DFT results

Calculations on an O atom (bonded to 2 In and 1 Ga; 2.32 Å from the defect) at interstitial H (charge -1; as H on metal; nearest metals In at 1.8 Å, In at 2.0 Å, Ga at 2.1 Å, In at 2.6 Å and In at 3.5 Å) in a-In–Ga–Zn–O with cation ratio In:Ga:Zn = 4:2:3 with LAK on r2SCAN geometries (remark: such values missed their lab check; a learned potential made the glass; usually not the lowest form at this charge) yield a quadrupole coupling C_Q of ¹⁷O of 3.88 MHz.
Calculations on an ordered monolayer of the sulfonic acid C18H38O3S (R-SO3H → RSO3* + ½ H2, R = octadecyl) on bare Cu(100) surface with r2SCAN+rVV10 on rev-vdW-DF2 geometries (remark: this kind of calculation missed its lab check) yield a packing density with the lowest energy per molecule (out of 3.94, 4.51 and 5.26) of 4.51 molecules/nm².
With HSE06 on r2SCAN geometries, we obtain for a Zn atom (bonded to 5 O at 2.00 to 2.33 Å) in a-In–Ga–Zn–O with cation ratio In:Ga:Zn = 2:1:2 (defect-free, quenched sample 4) (remark: such values missed their lab check; a learned potential made the glass) a quadrupole coupling C_Q of ⁶⁷Zn of -19.3 MHz.
Calculations on D022 VNi3 in I4/mmm with hybrid DFT (HSE06) (remark: not checked against measurements; this method has a lower state, which isn't used) yield a product ρλ of resistivity and mean free path (constant mean free path, along a) of 12.0 ×10⁻¹⁶ Ω m², a product ρλ of resistivity and mean free path (constant mean free path, along c) of 13.6 ×10⁻¹⁶ Ω m² and a product ρλ of resistivity and mean free path (constant mean free path, averaged over directions) of 12.5 ×10⁻¹⁶ Ω m².
Calculations on oxygen vacancy near the a-HfO2/a-In3GaZn2O8 interface (2.5 Å into the amorphous In3GaZn2O8 from interface 1, at a site bonded to 3 In + 1 Zn) with HISS (remark: one site in one model; a metastable level in HSE06; the glass itself may hold the carrier; a lower structure may be missing; the same calculation in HSE06 missed its lab check) yield a transition level above valence band of amorphous In3GaZn2O8 (+2/+1) of 2.96 eV.
With ωB97M-V/SMD//B3LYP-D4, we obtain for the aqueous cleavage of the Zn-O bond of Zn(OH)(H2O)2-OIn(OH)2(H2O) (a cluster model of an oxide of In, Ga, Zn or Sn, such as IGZO or ITO) by acid hydrolysis with H3O⁺ (3 further explicit waters, etchant at 1 mol/L, hydrolysis) (remark: this method missed its lab check; includes the metal's uptake of water; the metal may hold too few waters; forms with a further bridge, which can be much lower, were left out) a Gibbs energy of the reactant complex relative to the separated reactants (25 °C) of -57.8 kJ/mol, a Gibbs energy of the transition state relative to the separated reactants (Zn-O breaks, 25 °C) of -25.9 kJ/mol and a Gibbs energy of the product complex relative to the separated reactants (25 °C) of -37.8 kJ/mol.
With DFT (PBEsol), we obtain for interstitial oxygen in an a-Al2O3 stack contacted on both sides by TaN(001) electrodes (2.9 Å inside the electrode from interface 1, 8.0×10¹³ per cm²) (remark: one site in one model; the defect moves or rebonds away from this site) a Bader charge of the O atom of -1.29 e.
Calculations on the initial uptake of tricarbonyl(trimethylenemethane)ruthenium after the inhibitor (dimethylamino)trimethylsilane (100 Pa; a full layer wherever it stays) on bare Ru(0001) versus hydroxylated monoclinic ZrO2(-111), with 4.5 bridging OH per nm² (precursor at 10 Pa) with transition-state theory on r2SCAN+rVV10 (no better than guessing on published processes) (remark: this method missed its lab check on sticking probabilities; first steps on ideal surfaces, not a film's selectivity; this approach missed its lab check on selectivity; uptake on Ru(0001) is rough) yield a log10 of the uptake rate on Ru(0001) over that on ZrO2 (150 °C) of 32.8.
With DD-RSH-CAM, we obtain for the carbon interstitial in triclinic ordered GeSe0.75S0.25 in No. 2 (an ordered alloy) (remark: a lower state may be missing; this method missed its lab check) a transition level above valence band (0/-2) of 0.54 eV and a transition level below conduction band (0/-2) of 0.89 eV.
Calculations on the etch step (*O)2SiF2 + HF(g) → (*O)SiF3 + *OH (HF breaking the Si-O back bond, with a neighbouring group of the surface as the proton's relay; once the site has reacted with 1 HF) on α-cristobalite SiO2(101) with 4.9 single silanols per nm² (1.63 nm² cell) with ωB97M-V//r2SCAN+rVV10 with a CCSD(T) cluster correction (remark: not checked against measurements) yield an adsorption energy before reaction (negative if bound) of -0.51 eV and a reaction energy (from the separated reactants to the product) of -0.40 eV.
Calculations on an O atom (bonded to 3 In; 2.94 Å from the defect) at an O vacancy (charge 0; the missing O was bonded to 4 In; nearest metals In at 1.6 Å, In at 2.0 Å, In at 2.2 Å, In at 2.6 Å and Ga at 3.7 Å) in a-In–Ga–Zn–O with cation ratio In:Ga:Zn = 4:1:1 with HSE06 on r2SCAN geometries (remark: such values missed their lab check; a learned potential made the glass; it may ionize in a larger cell) yield a quadrupole coupling C_Q of ¹⁷O of 5.26 MHz.
Calculations on the second intermediate in the aqueous cleavage of the Si-N bond of Si(OH)3-NH2 (a cluster model of silicon nitride) by OH⁻ (1 further explicit water, etchant at 1 mol/L, associative path; at this point: adduct) with ωB97M-V/SMD//B3LYP-D4 yield a Si-N Wiberg bond order (bond to the leaving group) of 0.37, an intrinsic atomic orbital charge on the central Si of 1.85 e and an intrinsic atomic orbital charge on the leaving N of -0.77 e.
With PBE0-D3(BJ)//ωB97X-D3(BJ), we obtain for the gas-phase dissociation CuCl(thf) → CuCl + THF (thf: tetrahydrofuran) (remark: not checked against measurements) a bond dissociation energy at 0 K of 1.40 eV.
With scalar-relativistic r2SCAN, we obtain for an isolated neutral Se–Sb atom pair (lowest electronic state found, spin-unrestricted) (remark: spin-contaminated, so the true ground state's may differ) a net number of unpaired spins (0.45 Å apart) of 1.
With hybrid DFT (HSE06), we obtain for Si substituting for an inner N atom in freestanding single-layer MoSi2N4 (remark: the same atoms are lower as another defect; such sites, shapes and spins missed their lab check) a net spin moment (charge +1) of 2 μB, a net spin moment (charge 0) of 1 μB and a net spin moment (charge -1) of 0.0 μB.
With CCSD(T)//PBE0-D3(BJ), we obtain for the gas-phase reaction SbH2(OSiMe3) → SbH + SiMe3(OH) (remark: not checked against measurements; the products need a change of spin) an activation enthalpy at 298 K (one step) of 200.4 kJ/mol.
With ωB97M-V//ωB97X-D3(BJ), we obtain for the reaction SF4(g) + e⁻ → SF3⁻(g) + F(g) (remark: not checked against measurements) a thermochemical threshold energy at 0 K of 1.12 eV.
With DFT (r2SCAN), we obtain for the fluorine interstitial in cubic elemental silver (Ag) in No. 225 (under 1 bar each of HF and H2, if no compound forms) (remark: not checked against measurements) a log10 of the solubility in F atoms per host atom (100 °C) of -24.8, a log10 of the solubility in F atoms per host atom (400 °C) of -15.7 and a log10 of the solubility in F atoms per host atom (800 °C) of -11.4.
With transition-state theory on r2SCAN+rVV10, we obtain for the etch step (*Ge)2(*GeH)GeF + HF(g) → (*Ge)2GeF2 + *GeH2 (HF breaking the Ge-Ge dimer bond) on Ge(100)-(2×1):H with one H per dimer atom (1.28 nm² cell) (remark: this method missed its lab check on barriers) a log10 of the rate of crossing the barrier in s⁻¹ (from the gas at 1 Torr, per free site, 25 °C) of -11.8, a log10 of the rate of crossing the barrier in s⁻¹ (from the gas at 1 Torr, per free site, 250 °C) of -5.2, a log10 of the rate of crossing the barrier in s⁻¹ (from the gas at 1 Torr, per free site, 600 °C) of -1.7, a log10 of the rate constant of crossing the barrier in s⁻¹ (from the adsorbed state, 25 °C) of -10.0, a log10 of the rate constant of crossing the barrier in s⁻¹ (from the adsorbed state, 250 °C) of -0.2 and a log10 of the rate constant of crossing the barrier in s⁻¹ (from the adsorbed state, 600 °C) of 5.0.
With r2SCAN with HSE06 band edges, we obtain for hafnium substituting for magnesium in magnesium aluminum oxide spinel in No. 227 (in the growth that favours it most, with chemical potentials relative to the elements of -0.85 eV for Hf and -0.96 eV for Mg) (remark: not checked against measurements) a formation energy with Fermi level at valence band top (charge +2) of -7.32 eV, a formation energy with Fermi level at valence band top (charge +1) of -1.41 eV, a formation energy with Fermi level at valence band top (charge 0) of 5.38 eV and a formation energy with Fermi level in mid gap of -0.14 eV.
With ωB97M-V//PBE0-D3(BJ), we obtain for the gas-phase reaction Al(N(CH3)2)2(Me-amd) → Al(N(CH3)2)(Me-amd) + N(CH3)2 (Me-amd: N,N'-dimethylacetamidinate) (remark: not checked against measurements) a reaction enthalpy at 298 K of 405.9 kJ/mol.
With DFT (r2SCAN), we obtain for the cubic stacking band of 4 layers on (0001) in hexagonal beryllium (Be) in No. 194 (both faces together) (remark: rough) an expansion normal to the fault of 0.13 Å.
With ωB97X-D3(BJ), we obtain for gaseous MoCpCl(CO)2⁻ (doublet, anion of: dicarbonylchloro(cyclopentadienyl)molybdenum) a Cl-Mo-Cp angle of 119 degrees.
With ωB97X-D3(BJ), we obtain for gaseous ZnCl2(NH3) (name: amminedichlorozinc) a zero-point energy of 1.108 eV, a lowest harmonic wavenumber of 19 cm-1 and a highest harmonic wavenumber of 3618 cm-1.